First-principles data

Calculations on double half-Heusler InNi$_{2}$Ti$_{2}$Sb with PET-OMat-S (machine-learned potential) yield a shear modulus (VRH average) of 62.75 GPa, a Hill-averaged Young's modulus of 160.2 GPa, a C11 of 209.0 GPa, a C12 of 74.31 GPa, a C13 of 74.68 GPa and a C33 of 207.9 GPa.

With MACE-MPA-0 (machine-learned potential), we obtain for rhombohedral Al$_{3}$Ga$_{3}$ScN$_{7}$ (#160) a shear modulus (VRH average) of 127.1 GPa, a Hill-averaged Young's modulus of 319.9 GPa, a C11 of 436.9 GPa, a C12 of 133.3 GPa, a C13 of 90.41 GPa and a C33 of 487.7 GPa.

Calculations on orthorhombic Ta$_{2}$MgSe$_{4}$ (#58) with PET-MAD-S 1.6+D3(BJ) (machine-learned potential) yield a shear modulus (VRH average) of 52.99 GPa, a Hill-averaged Young's modulus of 130.2 GPa, a maximum phonon frequency at Γ (simulation cell) of 318.9 1/cm, a Hill-averaged Poisson ratio of 0.228, a longitudinal wave velocity of the polycrystalline aggregate of 4.270 km/s and an isotropic aggregate V$_{S}$ of 2.534 km/s.

With SevenNet-l3i5+D3(BJ) (machine-learned potential), we obtain for triclinic Zr$_{2}$SO$_{3}$I$_{4}$ (#1) a shear modulus (VRH average) of 7.07 GPa, a Hill-averaged Young's modulus of 18.83 GPa, a maximum phonon frequency at Γ (simulation cell) of 830.5 1/cm, a mixing energy relative to ZrS$_{2}$I$_{2}$ and ZrO$_{2}$I$_{2}$ in the P-1 structure of -58.55 meV per atom and a Hill-averaged Poisson ratio of 0.332.

Calculations on triclinic InNaP (#2) with SevenNet-l3i5 (machine-learned potential) yield a shear modulus (VRH average) of 12.66 GPa, a Hill-averaged Young's modulus of 32.80 GPa, a Hill-averaged Poisson ratio of 0.296, a longitudinal wave velocity of the polycrystalline aggregate of 3.485 km/s, an isotropic aggregate V$_{S}$ of 1.877 km/s and a Debye temperature Θ$_{D}$ from the average sound velocity of 210.6 K.

With HSE06, we obtain for rhombohedral Mg$_{4}$Se$_{3}$S (#160) a shear modulus (VRH average) of 9.32 GPa, a Hill-averaged Young's modulus of 25.85 GPa, a mixing energy relative to MgSe and MgS in the I-43m structure of 1.830 meV per atom, a Hill-averaged Poisson ratio of 0.387, a longitudinal wave velocity of the polycrystalline aggregate of 4.594 km/s and an isotropic aggregate V$_{S}$ of 1.974 km/s.

Calculations on monoclinic Zn$_{4}$Ag$_{2}$Sc$_{8}$MgLi (#10) with MACE-MPA-0 (machine-learned potential) yield a shear modulus (VRH average) of 32.52 GPa, a Hill-averaged Young's modulus of 82.73 GPa, a maximum phonon frequency at Γ (simulation cell) of 314.6 1/cm, a mixing energy relative to MgSc$_{4}$AgZn$_{2}$ and LiSc$_{4}$AgZn$_{2}$ in the R-3m structure of -0.954 meV per atom, a Hill-averaged Poisson ratio of 0.272 and a longitudinal wave velocity of the polycrystalline aggregate of 4.783 km/s.

Calculations on monoclinic Ni$_{5}$Pd$_{2}$Co$_{2}$ (#12) with MACE-MPA-0 (machine-learned potential) yield a shear modulus (VRH average) of 89.48 GPa, a Hill-averaged Young's modulus of 232.5 GPa, a Hill-averaged Poisson ratio of 0.299, a longitudinal wave velocity of the polycrystalline aggregate of 5.716 km/s, an isotropic aggregate V$_{S}$ of 3.059 km/s and a Debye temperature Θ$_{D}$ from the average sound velocity of 443.8 K.